the Ge_Si defect 3.1 Å beneath the Ni-terminated (100) surface of δ-Ni2Si (indices refer to a cell with b < a < c) was studied in rev-vdW-DF2, where its height of Ge relative to the top atomic plane of the clean surface equals -3.07 angstrom, its displacement Δr of Ge from its nominal lattice site equals 0.00 angstrom, its Ge–Ni NN distance equals 2.34 angstrom, its Ge Bader charge equals 0.22 e and its greatest distance moved by a host atom equals 0.07 angstrom.

germanium replacing one molybdenum atom 4.6 Å beneath the silicon-terminated (10-11) face of hexagonal MoSi2 was studied in rev-vdW-DF2, where its height of Ge relative to the top atomic plane of the clean surface equals -4.31 angstrom, its displacement Δr of Ge from its nominal lattice site equals 0.45 angstrom, its Ge–Si NN distance equals 2.55 angstrom, its Ge–Mo NN distance equals 2.87 angstrom, its Ge Bader charge equals -0.07 e and its greatest distance moved by a host atom equals 0.34 angstrom.

Within rev-vdW-DF2, Co/Si-terminated CoSi(100) with one Si atom 3.0 Å below the surface replaced by Ge is found to have a height of Ge relative to the top atomic plane of the clean surface of -2.95 angstrom, a displacement Δr of Ge from its nominal lattice site of 0.03 angstrom, a Ge–Co NN distance of 2.34 angstrom, a Ge–Si NN distance of 2.73 angstrom, a Ge Bader charge of 0.19 e and a greatest distance moved by a host atom of 0.07 angstrom.

Within rev-vdW-DF2, Ge in place of one Al atom 2.2 Å below the Al/Ir-terminated IrAl(110) surface is found to have a height of Ge relative to the top atomic plane of the clean surface of -2.20 angstrom, a displacement Δr of Ge from its nominal lattice site of 0.04 angstrom, a Ge–Ir NN distance of 2.47 angstrom, a Ge Bader charge of 0.67 e and a greatest distance moved by a host atom of 0.10 angstrom.

Within rev-vdW-DF2, Ge_Al in RuAl(100) (Al termination, depth 2.8 Å) is found to have a height of Ge relative to the top atomic plane of the clean surface of -2.82 angstrom, a displacement Δr of Ge from its nominal lattice site of 0.00 angstrom, a Ge–Ru NN distance of 2.55 angstrom, a Ge–Al NN distance of 2.86 angstrom, a Ge Bader charge of 0.25 e and a greatest distance moved by a host atom of 0.05 angstrom.

Ge-substituted Mo(100) (one host atom replaced in the top layer) was studied in rev-vdW-DF2, where its height of Ge relative to the top atomic plane of the clean surface equals 0.08 angstrom, its displacement Δr of Ge from its nominal lattice site equals 0.23 angstrom, its Ge–Mo NN distance equals 2.72 angstrom, its Ge Bader charge equals -0.46 e and its greatest distance moved by a host atom equals 0.22 angstrom.

Within rev-vdW-DF2, Ge in place of one Al atom in the top plane of the Al/Ni-terminated NiAl(110) surface is found to have a height of Ge relative to the top atomic plane of the clean surface of 0.12 angstrom, a displacement Δr of Ge from its nominal lattice site of 0.12 angstrom, a Ge–Ni NN distance of 2.47 angstrom, a Ge–Al NN distance of 2.90 angstrom, a Ge Bader charge of -0.06 e and a greatest distance moved by a host atom of 0.05 angstrom.

Within rev-vdW-DF2, the Rh(110) slab with a single Ge-for-Rh substitution at 4.0 Å depth is found to have a height of Ge relative to the top atomic plane of the clean surface of -3.92 angstrom, a displacement Δr of Ge from its nominal lattice site of 0.04 angstrom, a Ge–Rh NN distance of 2.66 angstrom, a Ge Bader charge of 0.52 e and a greatest distance moved by a host atom of 0.03 angstrom.

Al/Rh-terminated RhAl(110) with one Rh atom 4.3 Å below the surface replaced by Ge was studied in rev-vdW-DF2, where its height of Ge relative to the top atomic plane of the clean surface equals -4.17 angstrom, its displacement Δr of Ge from its nominal lattice site equals 0.16 angstrom, its Ge–Al NN distance equals 2.66 angstrom, its Ge–Rh NN distance equals 2.82 angstrom, its Ge Bader charge equals -0.81 e and its greatest distance moved by a host atom equals 0.18 angstrom.

Within rev-vdW-DF2, a single Ge-for-Si substitution in the terminating Ni/Si plane of NiSi(010) (indices refer to a cell with b < a < c) is found to have a height of Ge relative to the top atomic plane of the clean surface of 0.27 angstrom, a displacement Δr of Ge from its nominal lattice site of 0.29 angstrom, a Ge–Ni NN distance of 2.39 angstrom, a Ge–Si NN distance of 2.77 angstrom, a Ge Bader charge of 0.14 e and a greatest distance moved by a host atom of 0.05 angstrom.